Computed values

AgS2O6F2 (space group P21/c) was studied in hybrid DFT (HSE06), where its calculated smallest direct gap equals 2.29 eV.
O₅PSb (space group Fddd, no. 70) was studied in DFT (r2SCAN), where its principal EFG component V_zz at the Sb site equals -23.3 ×10²¹ V/m², its electric field gradient asymmetry η at the antimony nucleus equals 0.47, its magnitude of e²qQ/h at the Sb site equals 306 MHz, its highest ν_NQR(Sb) equals 88.4 MHz, its principal EFG component V_zz at the P site equals 2.45 ×10²¹ V/m² and its electric field gradient asymmetry η at the phosphorus nucleus equals 0.26.
BaYMn2O5 (space group P4/nmm) was studied in r²SCAN+U, where its compression modulus equals 135 GPa.
Cs4NpO5 (space group I4/m) was studied in r²SCAN+rVV10, where its energy above the hull (EAH) equals 0.0 meV atom⁻¹, its atomisation energy per atom equals 4.60 eV atom⁻¹, its density equals 5.76 g cm⁻³ and its ΔH_f (incl. SOC) equals -2.400 eV atom⁻¹.
MgPd3Ga2 (space group P4/mmm) was studied in DFT (r2SCAN), where its single-crystal elastic constant C11 equals 158 GPa, its single-crystal elastic constant C12 equals 128 GPa, its single-crystal elastic constant C13 equals 111 GPa, its single-crystal elastic constant C33 equals 150 GPa, its single-crystal elastic constant C44 equals 62.3 GPa and its single-crystal elastic constant C66 equals 63.7 GPa.
Within DFT (r2SCAN), HfO₆Ti₂ (space group C2/m, no. 12) is found to have a calculated dE_g^dir/d ln V of -0.74 eV and a bulk modulus under hydrostatic loading of 164 GPa.
Cl₅LiPuRb (space group C2/c, no. 15) was studied in r²SCAN+rVV10, where its magnetic polarization J equals 0.24 T.
Within DFT (r2SCAN), ordered Zr₀.₅Ti₀.₅Sb₀.₅As₀.₅ (space group P6̄m2, no. 187) is found to have a shear modulus of 65.2 GPa, a Young's modulus (Y) of 164 GPa, a Poisson's ratio of 0.26, a density of 6.72 g cm⁻³, a bulk modulus under hydrostatic loading of 112 GPa and an elastic anisotropy (universal index) of 0.89.
SmRh2B2C (space group I4/mmm) was studied in DFT (r2SCAN), where its principal EFG component V_zz at the C site equals -2.80 ×10²¹ V/m² and its electric field gradient asymmetry η at the carbon nucleus equals 0.00.
Within DFT (r2SCAN), Sc4Ru2CuSn (space group R-3m) is found to have an abs. cross section per particle volume (small sphere in water, 400–700 nm) of 15 μm²/μm³ and an abs. cross section per particle volume (small sphere in water, 700–1350 nm) of 7.7 μm²/μm³.
Cs₃PaPb₂S₆ (space group C2/m, no. 12) was studied in r²SCAN+rVV10, where its effective mass of holes at 3° to the a-axis equals 0.63 m_e, its b-axis hole effective mass equals 0.74 m_e and its m_h at 3° to the (001) plane normal equals 16 m_e.
BaZnS2 (space group Pnma) was studied in r²SCAN+rVV10, where its calculated band gap E_g equals 2.2 eV.
Within DFT (r2SCAN), ilmenite sodium antimonate is found to have an energy separation between the two highest valence bands of 0.00 eV.
Within r²SCAN with spin–orbit coupling, BaCdOS (space group P6₃mc, no. 186) is found to have a spin splitting ΔE_VB of 0.00 meV and a conduction-band spin splitting Δ_c of 0.00 meV.
Within hybrid DFT (HSE06), Ca4MgAl2Si3O14 (space group P1) is found to have a calculated smallest direct gap of 6.36 eV and a calculated E_g (with SOC) of 6.03 eV.
Cr₃Li₄O₁₆Sn₂Ti₃ (space group Cm, no. 8) was studied in r²SCAN+U, where its energy above the hull (EAH) equals 21 meV atom⁻¹, its density equals 4.68 g cm⁻³ and its ΔH_f (incl. SOC) equals -2.575 eV atom⁻¹.